Relaxed structures from a DFT study of an ordered alloy with Zn on 1 of 16 Si sites in Si (Fd-3m); neutral Si15Zn cell of symmetry F-43m, in shear on (111) along [11-2]

They can include metastable forms, forms that only their symmetry keeps from distorting, and reference structures, such as a clean host or a free molecule. Many lattices were held, and may come from another functional.

The crystal with its guest (Si15Zn), relaxed in r2SCAN with the lattice free:
{"group": "R3m", "cell": {"a": 7.704, "c": 18.872}, "sites": [["Si", "3a", 0, 0, 0.3751], ["Si", "3a", 0, 0, 0.5], ["Si", "3a", 0, 0, 0.8738], ["Si", "9b", 0.0005, 0.5002, 0.4999], ["Si", "9b", 0.0031, 0.5015, 0.3754], ["Si", "9b", 0.1668, 0.3336, 0.2083], ["Si", "9b", 0.1669, 0.3339, 0.3335], ["Zn", "3a", 0, 0, 0]]}
